DFT results

CH2CCHCCH(ads) → CH2CCHCC(ads) + H(ads) on Al-terminated NiAl(100) was studied in optB88-vdW//rev-vdW-DF2 (remark: not checked against measurements), where its ΔEr (each adsorbed species calculated separately) equals 0.39 eV.

Within r2SCAN + T-matrix and Boltzmann transport, substitutional bismuth on the gallium site in beta-gallium oxide (octahedral Ga site, neutral, 1e20 defects/cm³, averaged over directions) (remark: this method missed its lab check; probably a little high, from the phonon mesh) is found to have a decrease in the lattice contribution to the thermal conductivity at 300 K of 36 % and a 300 K thermal resistivity rise due to defects of 30 m K/kW.